At the Boltzmann equation in PET-MAD, on a structure that the potential relaxed and DFT didn't level, CuPt3BS5 [P2221] (temperature: 300) shows a Tr(κL)/3 at 300 K (BTE, ML interatomic potential) of 16.78 W/m-K, a directionally averaged lattice thermal conductivity κL of the isotopically pure crystal at 300 K from the phonon BTE with an ML potential of 17.36 W/m-K, an average phonon linewidth-to-frequency ratio at 300 K from the Boltzmann transport equation with a machine-learned interatomic potential of 0.83 %, a fractional contribution of the wave-like channel to κph at T = 300 K from the BTE using a machine-learning potential (MLP) of 1.86 %, a 4-phonon scattering normalised by total scattering for heat-transporting modes at 300 K (phonon Boltzmann equation, MLFF) of 8.0 % and a MFP below which phonons contribute 50% of κ_lat at 300 K (ML potential, BTE) of 151.2 nm.

At the r2SCAN level, K₄Dy₃BiSe₈ [R3̄m, rhombohedral] shows a ΔHf of -1.8 eV atom⁻¹.

At the r2SCAN level, AgCuHgSiTe₄ [I4̄, tetragonal] shows a crystallographic density Dx of 6.35 g/cm3, a formation energy with respect to competing phases of -1 meV per atom and a cohesive energy of 2.77 eV atom⁻¹.

At the G₀W₀@r2SCAN level, Pd₂Si [I4/mmm, tetragonal] shows a G0W0 quasiparticle lifetime of electrons 2 eV above the Fermi level of 7.7 fs, an electron λ_inel (2 eV, G₀W₀) of 9.0 nm, an electron λ_inel (5 eV, G₀W₀) of 1.8 nm, a τh at 2 eV (G₀W₀) of 14.1 fs and a G0W0 hole inelastic mean free path at 2 eV of 7.8 nm.

According to G₀W₀@r2SCAN (with r2SCAN's spin-orbit coupling added), BaNb₂O₆ [R3m, rhombohedral] has a calculated smallest direct gap from G0W0 with spin-orbit coupling of 3.66 eV and a calculated ΔEg (direct minus fundamental, SOC-corrected G0W0) of 0.00 eV.

At the r2SCAN level, Sr4La4Al6WSiO24 [P4mm] shows a volume per atom of 11 Å^3/atom.

At the r2SCAN+U level, Nb₂V₂O₅ [C2/m, monoclinic] shows a ΔHf of -2.4 eV atom⁻¹.

According to r2SCAN, Cu₂GaAl₃ [P4̄m2, tetragonal] has a charge-current spin polarization Pj (majority spin positive) of 0.00 %, a lowest plasma frequency ωp along any direction of 7.65 eV, a max. eigenvalue of the ωp tensor of 8.16 eV, a product of bulk resistivity and electron mean free path of 9.7 10⁻¹⁶ Ω m², a ρ × λ (best axis) of 9.3 10⁻¹⁶ Ω m² and a resistivity × electron MFP, worst axis of 10.8 10⁻¹⁶ Ω m².